Crystal & Symmetry & System & Theory & Remark & Result \\
\hline
La3Cu & P4/mmm & (110) surface, 5.1 Å film & DFT-PBEsol & - & electronic density of states near the Fermi level (within about 0.2 eV) 1.796 states/eV per atom \\
MnFe2PdNi2 & - & (110)-oriented slab, ~7 Å thick, indexed on the ordered crystal's axes & DFT (LDA) & - & electronic density of states near the Fermi level (within about 0.2 eV) 0.998 states/eV per atom; spin polarization around the Fermi energy -55.75 %; largest atomic spin magnetic moment 3.877 Bohr magnetons \\
(100) Nb5W4 surface & I4/mmm & 9.7 Å thin film & DFT-HSE06 & doubtful & electronic density of states near the Fermi level (within about 0.2 eV) 0.691 states/eV per atom \\
Co5CuGa4 & P4/mmm & - & HSE12s & doubtful: the run may have ended in a false, metastable or unconverged electronic or spin state & electronic density of states near the Fermi level (within about 0.2 eV) 0.321 states/eV per atom; spin polarization around the Fermi energy -47.79 %; largest atomic spin magnetic moment 1.907 Bohr magnetons \\
RuIrO4 & Cmmm & (010) surface, 6.3 Å film & DFT (LDA) & - & electronic density of states near the Fermi level (within about 0.2 eV) 0.604 states/eV per atom \\
PdNi & P3m1 & (11-20) surface, 5.3 Å film & DFT-r2SCAN & - & electronic density of states near the Fermi level (within about 0.2 eV) 0.740 states/eV per atom; spin polarization around the Fermi energy -56.00 %; largest atomic spin magnetic moment 1.155 Bohr magnetons \\
Au2Cu3 & - & (001) film, about 15 Å thick, with Ag for the outermost Au & DFT-r2SCAN & - & electronic density of states near the Fermi level (within about 0.2 eV) 0.311 states/eV per atom \\
La4YCu5 & P4/mmm & - & DFT-HSE06 & - & electronic density of states near the Fermi level (within about 0.2 eV) 0.648 states/eV per atom \\
YZn2Ga2 & I4/mmm & (100) surface, 8.1 Å film & DFT (LDA) & - & electronic density of states near the Fermi level (within about 0.2 eV) 0.436 states/eV per atom \\
(0001) La2Pd6Al surface & R-3m & 5.8 Å thin film & vdW-DF-C09 & - & electronic density of states near the Fermi level (within about 0.2 eV) 0.419 states/eV per atom \\
AgTlO2 & R-3m & - & BLYP & - & electronic density of states near the Fermi level (within about 0.2 eV) 0.245 states/eV per atom; average Fermi velocity 2.151 10⁵ m/s \\
(010) Co2PtNi4 surface & Imm2 & 5.2 Å thin film & AM05 & - & electronic density of states near the Fermi level (within about 0.2 eV) 1.447 states/eV per atom; spin polarization around the Fermi energy -71.71 %; largest atomic spin magnetic moment 1.907 Bohr magnetons \\
(101) YCu4Zn2 surface & I4/mmm & 11.6 Å thin film & r2SCAN+SOC & - & electronic density of states near the Fermi level (within about 0.2 eV) 0.489 states/eV per atom \\
Ir2NiGe4 & - & (001)-oriented slab, slab thickness of about 11 Å, indexed in the ordered cell, Ir atoms nearest the surface replaced with Ru & HISS & - & electronic density of states near the Fermi level (within about 0.2 eV) 0.379 states/eV per atom \\
(100) W7Ag surface & Cmmm & 6.3 Å thin film & DFT-HSE06 & - & electronic density of states near the Fermi level (within about 0.2 eV) 0.638 states/eV per atom \\
Sc6Cu5Zn & Cmmm & (010) surface, 20.5 Å film & WC & - & electronic density of states near the Fermi level (within about 0.2 eV) 0.758 states/eV per atom \\
(10-10) Ru4Pt surface & P63/mmc & 7.0 Å thin film & DFT-r2SCAN & - & electronic density of states near the Fermi level (within about 0.2 eV) 1.173 states/eV per atom \\
Ti5Sn & - & (100)-oriented slab, thickness ≈ 8 Å & DFT-PBEsol & - & electronic density of states near the Fermi level (within about 0.2 eV) 1.410 states/eV per atom \\
Ta4Co5 & - & (100)-oriented slab, ~12 Å thick ({110} of the parent cubic lattice) & DFT-PBEsol & - & electronic density of states near the Fermi level (within about 0.2 eV) 0.976 states/eV per atom \\
(100) BaMg5Pt2 surface & Immm & 10.8 Å thin film & r2SCAN+SOC & doubtful & electronic density of states near the Fermi level (within about 0.2 eV) 0.448 states/eV per atom \\
(001) Mn2Ge surface & I4/mmm & 18.4 Å thin film & DFT (LDA) & - & electronic density of states near the Fermi level (within about 0.2 eV) 1.059 states/eV per atom; spin polarization around the Fermi energy 12.28 %; largest atomic spin magnetic moment 2.221 Bohr magnetons \\
PtGaGe & F-43m & - & v2-sregTM & - & electronic density of states near the Fermi level (within about 0.2 eV) 0.329 states/eV per atom; average Fermi velocity 9.299 10⁵ m/s \\
(010) Sc2HfNiCu2Al3 surface & Amm2 & 12.0 Å thin film & DFT-r2SCAN & - & electronic density of states near the Fermi level (within about 0.2 eV) 0.596 states/eV per atom \\
AgCu3 & P4/mmm & (110) surface, 11.4 Å film & BEEF-vdW & doubtful & electronic density of states near the Fermi level (within about 0.2 eV) 0.338 states/eV per atom \\
CoAu5 & - & (101)-oriented slab, slab thickness ca. 11 Å, Miller indices {331} in the underlying cubic lattice, Ni substitution at the outermost Au positions & DFT-HSE06 & - & electronic density of states near the Fermi level (within about 0.2 eV) 0.282 states/eV per atom; spin polarization around the Fermi energy -11.42 %; largest atomic spin magnetic moment 2.378 Bohr magnetons \\
LaPt2PdSi2 & P-3m1 & (10-10) surface, 10.9 Å film & r2SCAN+SOC & - & electronic density of states near the Fermi level (within about 0.2 eV) 0.457 states/eV per atom \\
RuCoCu & - & (10-10)-oriented slab, thickness ~9 Å, Pt replacing the outermost Cu atoms & HISS & - & electronic density of states near the Fermi level (within about 0.2 eV) 0.329 states/eV per atom; spin polarization around the Fermi energy -10.08 %; largest atomic spin magnetic moment 2.349 Bohr magnetons \\
MgAu2AgAl2 & P-3m1 & (10-10) surface, 15.5 Å film & DFT-r2SCAN & - & electronic density of states near the Fermi level (within about 0.2 eV) 0.323 states/eV per atom \\
(100) SrPtAuAl5 surface & Imm2 & 8.2 Å thin film & DFT-r2SCAN & doubtful & electronic density of states near the Fermi level (within about 0.2 eV) 0.484 states/eV per atom \\
Y3IrNi2Al3 & P-62m & - & DFT-r2SCAN & - & electronic density of states near the Fermi level (within about 0.2 eV) 0.759 states/eV per atom \\
(11-20) Co3Zn surface & P-6m2 & 5.0 Å thin film & HSE12s & doubtful: the cells may be in different spin or electronic states, so their differences needn't come from the stated change & electronic density of states near the Fermi level (within about 0.2 eV) 0.314 states/eV per atom; spin polarization around the Fermi energy -9.86 %; largest atomic spin magnetic moment 2.360 Bohr magnetons \\
LaYAgZn & F-43m & - & OFR2 & - & electronic density of states near the Fermi level (within about 0.2 eV) 0.930 states/eV per atom; average Fermi velocity 3.256 10⁵ m/s \\